Simulation summary

| Formula | System | Theory | Remark | Reaction enthalpy at 298 K [eV] |
|---|---|---|---|---|
| reaction Pt(CH3)2(cod)(g) + 2 HCHO(g) → Pt(s) + 5 C2H2(g) + 2 CO(g) + 6 H2(g) | cod: 1,5-cyclooctadiene | ωB97M(2) with measured sublimation enthalpies | the same calculation in ωB97M-V missed its lab check | 11.05 |
| the reaction MoBr4(g) + 3/2 Si2H6(g) → MoSi2(s) + SiBr4(g) + 9/2 H2(g) | - | CCSD(T) with measured sublimation enthalpies and rev-vdW-DF2's formation energy of the solid | - | -5.35 |